Calculated properties

Compound & Space group & Method & Remark & Result \\
\hline
VMg2O4 & I41/amd & r2SCAN+U & - & tensile strain at maximum stress 16 %; ideal tensile strength in the [001] direction 18.2 GPa \\
zinc-blende MgS & - & DFT-HSE06 & - & calculated bandgap energy 4.57 eV \\
YBiP2O8 & I-4m2 & DFT-r2SCAN & - & mass per unit volume 5.39 g/cm³; energy above the convex hull of competing phases 22 meV per atom; cohesion energy 5.66 eV/atom \\
BeNa3H5 & I4/mcm & the RPA on formation and cohesion (on r2SCAN's orbitals) & - & atomisation energy per atom within the random phase approximation (RPA) 2.30 eV/atom; E_f (RPA) -0.32 eV/atom \\
CuZn2InSe4 & Cm & DFT-r2SCAN & - & mass per unit volume 5.48 g/cm³; energy above the convex hull of competing phases 24 meV per atom; cohesion energy 3.10 eV/atom \\
BeLa3Si3 & Imm2 & DFT-r2SCAN & - & calculated bandgap energy 0.00 eV \\
ScTe & P63/mmc & DFT-r2SCAN & - & formation energy from the elements -1.32 eV/atom \\
RhSbS & P213 & DFT-HSE06 & - & calculated bandgap energy 1.51 eV \\
Zn7Ni5Y & Imm2 & DFT-r2SCAN & - & V/N 13.4 Å³ per atom \\
MoScSi(0001) surface & P-62m & DFT-r2SCAN & - & surface energy per unit area 2.04 J/m² \\
Be4PdMg & F-43m & DFT-r2SCAN & - & formation energy from the elements -0.33 eV/atom \\
CoBa2H6 & Fm-3m & DFT-r2SCAN & not an altermagnet & current spin polarization along the optimal direction 0.00 %; maximal altermagnetic spin-splitting energy 0.00 eV; average altermagnetic (AM) splitting of opposite-spin bands 0.000 eV \\